Calculations on CoGe2Ni3Si2 [#6] (uniaxial strain ε = +3% along [010]) with r2SCAN yield a density of states within about 0.2 eV of the Fermi energy of 0.285 states/eV per atom. Calculations on Mg2Al5 [I4/mmm] with r²SCAN+rVV10 yield a density of states within about 0.2 eV of the Fermi energy of 0.370 states/eV per atom. Calculations on La2O6VZn [#123] with PBEsol yield a density of states within about 0.2 eV of the Fermi energy of 0.298 states/eV per atom, a spin polarization near the Fermi level of 75.71 % and a largest local spin magnetic moment μ_spin of 0.756 μB. Calculations on ordered Hf0.4Zr0.4Ti0.2N [#107] with LDA yield a density of states within about 0.2 eV of the Fermi energy of 0.355 states/eV per atom. With PBE, we obtain for MgLuIn3Tl3 [P-4m2] (+0.5% biaxial strain in the (001) plane) a density of states within about 0.2 eV of the Fermi energy of 0.527 states/eV per atom, a total energy per atom referenced to zero strain of 0.304 meV per atom and a mean in-plane normal stress in the tension-positive convention of 0.244 GPa. With PBEsol, we obtain for NbSb2 [C2/m] (-1.6% biaxial strain in the (010) plane) a density of states within about 0.2 eV of the Fermi energy of 0.159 states/eV per atom, a total energy per atom referenced to zero strain of 8.732 meV per atom and a mean in-plane normal stress in the tension-positive convention of -3.901 GPa. With AM05, we obtain for NiPd [#187] (+1.5% (10-10) biaxial strain, out-of-plane dimension fixed) a density of states within about 0.2 eV of the Fermi energy of 2.009 states/eV per atom, a mean magnitude of the group velocity on the Fermi surface of 2.008 10⁵ m/s, a spin polarization near the Fermi level of -81.82 %, a largest local spin magnetic moment μ_spin of 0.829 μB, a total energy per atom referenced to zero strain of 7.748 meV per atom and a mean in-plane normal stress in the tension-positive convention of 6.344 GPa. With PBEsol, we obtain for eta-AuSn4 [#68] (using the CuSn4 cell parameters) a density of states within about 0.2 eV of the Fermi energy of 0.406 states/eV per atom. Calculations on N2NbTi [#123] (-2.4% (001) biaxial strain, out-of-plane dimension fixed) with WC yield a density of states within about 0.2 eV of the Fermi energy of 0.436 states/eV per atom, a mean magnitude of the group velocity on the Fermi surface of 8.045 10⁵ m/s, a total energy per atom referenced to zero strain of 30.44 meV per atom and a mean in-plane normal stress in the tension-positive convention of -21.80 GPa. With PBEsol, we obtain for Co6FeMn [#123] (at 3 gigapascals) a density of states within about 0.2 eV of the Fermi energy of 1.496 states/eV per atom, a spin polarization near the Fermi level of 37.11 % and a largest local spin magnetic moment μ_spin of 2.283 μB. Calculations on CoFe2Ni [#123] (biaxially strained by +0.5% in the (001) plane) with LDA yield a density of states within about 0.2 eV of the Fermi energy of 1.323 states/eV per atom, a spin polarization near the Fermi level of -77.06 % and a largest local spin magnetic moment μ_spin of 2.641 μB. Calculations on C2ScTa [#166] (biaxially strained by -0.8% in the (0001) plane) with r2SCAN yield a density of states within about 0.2 eV of the Fermi energy of 0.124 states/eV per atom, a total energy per atom referenced to zero strain of 2.570 meV per atom and a mean in-plane normal stress in the tension-positive convention of -4.573 GPa.